amorphous Ga2O3, Ga atom (bonded to 4 O and 1 H; to 5 O without the defect; 1.81 Å from the defect) at an O vacancy holding two H (charge 0; as two H on metals; the missing O was bonded to 3 Ga; nearest metals Ga at 1.8 Å, Ga at 1.8 Å, Ga at 2.5 Å, Ga at 3.1 Å and Ga at 3.5 Å) by r2SCAN meta-GGA (remark: not checked against measurements; a learned potential made the glass; with the core hole its sign may differ) → initial-state contribution to the Ga 1s binding energy shift from the average over Ga atoms in the defect-free film 0.64 eV, ΔE$_B$(Ga 1s, initial state) with respect to the same site in the defect-free cell 0.67 eV
the reaction CH3CH2CH2CH3* → CH3CH2CH2CH2* + H* on Si-terminated hexagonal MoSi2(10-11) by rev-vdW-DF2 (remark: not checked against measurements) → ΔE$_{rxn}$ (species adsorbed separately) -0.29 eV
Al(CH$_3$CH(CH$_2$)CH$_3$)2Cl surface species on the Al-terminated (110) facet of Al$_3$Ta by rev-vdW-DF2 (remark: this method missed its lab check on binding energies; a pose with a barely broken bond is lower; some starts fell apart, so it may be short-lived) → free energy of adsorption with harmonic vibrational contributions at 200 °C and 10 Pa -0.31 eV, free energy of adsorption with harmonic vibrational contributions at 300 °C and 10 Pa -0.01 eV, free energy of adsorption with harmonic vibrational contributions at 400 °C and 10 Pa 0.29 eV
elementary step CNH* → CN* + H* on β-Mo$_2$N(001) (Mo/N termination) by r2SCAN+rVV10//rev-vdW-DF2 (remark: not checked against measurements; the program warned about an electronic state) → ΔE$_{rxn}$ (species adsorbed separately) -0.29 eV